{"compound": "Li2W2O7", "space_group": "P-1, no. 2", "system": "Mg substituting for Li (Mg_Li), site 2i at 0.14 0.5 0.77", "method": "r²SCAN with HSE06 band edges", "remark": "further charges may be stable", "zero phonon line (hole capture at charge 0) [eV]": 3.71, "relaxation energy (hole capture at charge 0) [eV]": 1.06, "mean phonon energy (hole capture at charge 0) [meV]": 77, "classical barrier to nonradiative capture (hole capture at charge 0) [eV]": 1.66, "emission peak if radiative (hole capture at charge 0) [eV]": 2.65, "emission width at 300 K (hole capture at charge 0) [eV]": 0.71}
{"compound": "beta-Si3N4", "system": "Ce substituting for Si (Ce_Si)", "method": "DD-RSH-CAM", "zero phonon line (hole capture at charge -1) [eV]": 3.72, "relaxation energy (hole capture at charge -1) [eV]": 0.86, "mean phonon energy (hole capture at charge -1) [meV]": 104, "lower bound on the Huang Rhys factor (hole capture at charge -1)": 8.3, "classical barrier to nonradiative capture (hole capture at charge -1) [eV]": 2.39, "emission peak if radiative (hole capture at charge -1) [eV]": 2.86}
{"compound": "InGa3N4", "space_group": "Cm, no. 8", "system": "N-on-In antisite defect (N_In)", "method": "r²SCAN with HSE06 band edges", "zero phonon line (hole capture at charge 0) [eV]": 1.74, "relaxation energy (hole capture at charge 0) [eV]": 0.40, "mean phonon energy (hole capture at charge 0) [meV]": 55, "lower bound on the Huang Rhys factor (hole capture at charge 0)": 7.3, "classical barrier to nonradiative capture (hole capture at charge 0) [eV]": 1.11, "emission peak if radiative (hole capture at charge 0) [eV]": 1.34}
{"compound": "SrSi7N10", "space_group": "Pc", "system": "Li on Sr's site", "method": "r²SCAN with HSE06 band edges", "remark": "further charges may be stable", "zero phonon line (electron capture at charge 0) [eV]": 4.25, "relaxation energy (electron capture at charge 0) [eV]": 0.91, "mean phonon energy (electron capture at charge 0) [meV]": 86, "lower bound on the Huang Rhys factor (electron capture at charge 0)": 10.6, "classical barrier to nonradiative capture (electron capture at charge 0) [eV]": 3.06, "emission peak if radiative (electron capture at charge 0) [eV]": 3.34}
{"compound": "rutile GeO2", "space_group": "P42/mnm", "system": "Ge vacancy", "method": "DFT-HSE06", "zero phonon line (electron capture at charge -3) [eV]": 1.70, "relaxation energy (electron capture at charge -3) [eV]": 1.46, "mean phonon energy (electron capture at charge -3) [meV]": 61, "lower bound on the Huang Rhys factor (electron capture at charge -3)": 23.7, "classical barrier to nonradiative capture (electron capture at charge -3) [eV]": 0.01}
{"compound": "Mg2HfO4", "space_group": "C2/m, no. 12", "system": "Al substituting for Mg (Al_Mg)", "method": "r²SCAN with HSE06 band edges", "remark": "further charges may be stable", "zero phonon line (hole capture at charge 0) [eV]": 4.93, "relaxation energy (hole capture at charge 0) [eV]": 1.06, "mean phonon energy (hole capture at charge 0) [meV]": 70, "lower bound on the Huang Rhys factor (hole capture at charge 0)": 15.2, "classical barrier to nonradiative capture (hole capture at charge 0) [eV]": 3.55, "emission peak if radiative (hole capture at charge 0) [eV]": 3.87}
{"compound": "Sr6YRh(BO3)6", "space_group": "R-3", "system": "N on O's site, site 18f at 0.04 0.16 0.39", "method": "r²SCAN with HSE06 band edges", "zero phonon line (hole capture at charge -1) [eV]": 2.46, "relaxation energy (hole capture at charge -1) [eV]": 0.99, "mean phonon energy (hole capture at charge -1) [meV]": 79, "lower bound on the Huang Rhys factor (hole capture at charge -1)": 12.4, "classical barrier to nonradiative capture (hole capture at charge -1) [eV]": 0.55, "emission peak if radiative (hole capture at charge -1) [eV]": 1.47}
{"compound": "Mg3N2", "space_group": "Ia-3", "system": "C on N's site, site 8a at 0 0 0", "method": "r²SCAN with HSE06 band edges", "zero phonon line (hole capture at charge -1) [eV]": 1.78, "relaxation energy (hole capture at charge -1) [eV]": 0.64, "mean phonon energy (hole capture at charge -1) [meV]": 52, "lower bound on the Huang Rhys factor (hole capture at charge -1)": 12.2, "classical barrier to nonradiative capture (hole capture at charge -1) [eV]": 0.51, "emission peak if radiative (hole capture at charge -1) [eV]": 1.14}
{"compound": "antifluorite Na2Se", "space_group": "Fm-3m", "system": "interstitial Se", "method": "r²SCAN+rVV10 with HSE06 band edges", "remark": "further charges may be stable", "zero phonon line (hole capture at charge -1) [eV]": 2.34, "relaxation energy (hole capture at charge -1) [eV]": 1.42, "emission peak if radiative (hole capture at charge -1) [eV]": 0.91, "emission width at 300 K (hole capture at charge -1) [eV]": 0.64}
{"compound": "cubic SrTiO3", "space_group": "Pm-3m, no. 221", "system": "Fe substituting for Sr (Fe_Sr)", "method": "DFT-HSE06", "remark": "further charges may be stable; The perfect crystal gains by a distortion that a defect or a carrier set off in another calculation, so it is probably unstable at 0 K, and these numbers are for the undistorted form", "zero phonon line (hole capture at charge 0) [eV]": 1.98, "relaxation energy (hole capture at charge 0) [eV]": 1.13, "mean phonon energy (hole capture at charge 0) [meV]": 60, "classical barrier to nonradiative capture (hole capture at charge 0) [eV]": 0.16, "emission peak if radiative (hole capture at charge 0) [eV]": 0.85, "emission width at 300 K (hole capture at charge 0) [eV]": 0.68}
{"compound": "kyanite-type Al2GeO5", "system": "Sb substituting for Ge (Sb_Ge), site 2i at 0.21 0.7 0.07", "method": "r²SCAN with HSE06 band edges", "zero phonon line (hole capture at charge 0) [eV]": 3.92, "relaxation energy (hole capture at charge 0) [eV]": 1.27, "mean phonon energy (hole capture at charge 0) [meV]": 84, "lower bound on the Huang Rhys factor (hole capture at charge 0)": 15.1, "classical barrier to nonradiative capture (hole capture at charge 0) [eV]": 1.39, "emission peak if radiative (hole capture at charge 0) [eV]": 2.65}
{"compound": "MgCd2Te3", "space_group": "Cc", "system": "Cd on Te's site, site 4a at 0.38 0.42 0.13", "method": "r²SCAN+rVV10 with HSE06 band edges", "remark": "further charges may be stable", "zero phonon line (hole capture at charge +1) [eV]": 1.10, "relaxation energy (hole capture at charge +1) [eV]": 0.55, "emission peak if radiative (hole capture at charge +1) [eV]": 0.55, "emission width at 300 K (hole capture at charge +1) [eV]": 0.40}
{"compound": "HgGa4As4Se", "space_group": "R3m", "system": "Se vacancy", "method": "r²SCAN+rVV10 with HSE06 band edges", "zero phonon line (hole capture at charge -1) [eV]": 0.74, "relaxation energy (hole capture at charge -1) [eV]": 0.17, "mean phonon energy (hole capture at charge -1) [meV]": 16, "lower bound on the Huang Rhys factor (hole capture at charge -1)": 10.6, "classical barrier to nonradiative capture (hole capture at charge -1) [eV]": 0.47, "emission peak if radiative (hole capture at charge -1) [eV]": 0.57}
{"compound": "CaAs2O6", "space_group": "P-31m", "system": "Cl on O's site", "method": "r²SCAN with HSE06 band edges", "zero phonon line (hole capture at charge 0) [eV]": 4.50, "relaxation energy (hole capture at charge 0) [eV]": 1.48, "mean phonon energy (hole capture at charge 0) [meV]": 65, "lower bound on the Huang Rhys factor (hole capture at charge 0)": 22.9, "classical barrier to nonradiative capture (hole capture at charge 0) [eV]": 1.54, "emission peak if radiative (hole capture at charge 0) [eV]": 3.02}
{"compound": "CaGeO3", "space_group": "I41/a, no. 88", "system": "O interstitial (O_i)", "method": "r²SCAN with HSE06 band edges", "zero phonon line (hole capture at charge -2) [eV]": 2.86, "relaxation energy (hole capture at charge -2) [eV]": 1.13, "mean phonon energy (hole capture at charge -2) [meV]": 55, "lower bound on the Huang Rhys factor (hole capture at charge -2)": 20.5, "classical barrier to nonradiative capture (hole capture at charge -2) [eV]": 0.67, "emission peak if radiative (hole capture at charge -2) [eV]": 1.74}
{"compound": "8H-ZnS", "system": "S-on-Zn antisite defect (S_Zn), site 2b at 1/3 2/3 0.75", "method": "r²SCAN with HSE06 band edges", "zero phonon line (hole capture at charge -1) [eV]": 1.99, "relaxation energy (hole capture at charge -1) [eV]": 0.96, "mean phonon energy (hole capture at charge -1) [meV]": 21, "lower bound on the Huang Rhys factor (hole capture at charge -1)": 45.4, "classical barrier to nonradiative capture (hole capture at charge -1) [eV]": 0.27, "emission peak if radiative (hole capture at charge -1) [eV]": 1.02}